formula & symmetry & case & theory & remark & result & expt. \\
\hline
rutile CoF$_{2}$ & - & - & DFT (r2SCAN) & - & density 4.647 g/cm³; average nearest-neighbor distance 2.004 Å; lattice parameter along the a axis 4.663 Å; c lattice constant 3.185 Å; average distance from the Co site to its 6 nearest neighbors 2.036 Å & density = 4.46 g/cm³ (298 K), a = 4.695, c = 3.179 Å (rutile) \\
AgO$_{4}$V$_{2}$ & I4$_{1}$/amd, No. 141 & spins ferromagnetic & RPBE & - & total magnetic moment per atom 0.4 μ_B/atom & - \\
RuNiCo & Imm2 & - & DFT-PBE & - & atomic volume 12 A^3/atom & - \\
TaCo2 & I4/mmm & at 9 GPa & DFT (r2SCAN) & - & total magnetic moment per atom 1.0 μ_B/atom & - \\
ZrSSe & - & sheet, +2% biaxial strain in its plane & GFN1-xTB (tight binding) & without LO-TO splitting & top zone-centre optical mode 257 cm-1 & - \\
Ga3Al3N5P & P3m1 & +0.5% uniaxial strain along [1-100] & DFT-PBE & - & atomic volume 12 A^3/atom & - \\
Ti3VO8 & Cmmm & +2.4% biaxial strain in the (100) plane & DFT-PBEsol & - & atomic volume 11 A^3/atom & - \\
AsMn & P6$_{3}$/mmc, No. 194 & started as wurtzite & MACE-MPA-0 (machine-learned potential) & not the ground state & structural energy difference relative to the Pnma form 268.6 meV atom⁻¹ & - \\
La$_{4}$O$_{12}$Zr$_{3}$ & R$\bar{3}$, No. 148 & on the lattice of La4Ti3O12 & hybrid DFT (HSE06) & - & calculated minimum direct band gap 5.770 eV & - \\
MgO$_{2}$Zn & R$\bar{3}$m, No. 166 & - & r2SCAN+D4 & - & atomic volume 9 A^3/atom & - \\
Zn4S3Se & P3m1 & - & DFT-PBEsol & - & minimum optical phonon frequency ω$_{min}$ at the Γ point (imaginary modes negative) 30.30 cm-1; ⟨ε$_{∞}$⟩ 6.366; static refractive index n(0) averaged over directions 2.523 & - \\
C$_{5}$Si$_{4}$Sn & I$\bar{4}$, No. 82 & at 6 GPa & PET-OMat-S (machine-learned potential) & - & atomic volume 11 A^3/atom & - \\